Computed values

1. Mg<sub>3</sub>F<sub>2</sub>Br<sub>4</sub>(100) surface (I4/mmm, tetragonal), 3.9 Å film: PBE electron affinity 4.33 eV
2. Zn<sub>3</sub>Mg<sub>2</sub>O<sub>5</sub>(100) surface (C2/m, monoclinic), 6.8 Å film: PBE electron affinity 3.89 eV
3. InGaS2 (P-3m1), sheet, 3 layers: rev-vdW-DF2 (remark: doubtful) electron affinity 4.81 eV
4. CuPt-ordered GaInSb<sub>2</sub>(11-20) surface, 6.7 Å film: PBE+D4 electron affinity 4.48 eV